Calculated properties

RPBE on r2SCAN geometries predicts that one impact of a neutral 50 eV Ar atom on dimerized Si(100) (2×1) with a single F chemisorbed on every dimer atom (incident at 75° from the normal, on a line that passes 1.24 Å from F 1.5 Å above the top and 0.74 Å from F 1.5 Å above the top, slab at 0 K) (remark: not checked against measurements; one trajectory, not a mean) has a lasting change in total energy on going from the undisturbed target and free incident particle to the relaxed target plus any departed particles at rest of 1.25 eV.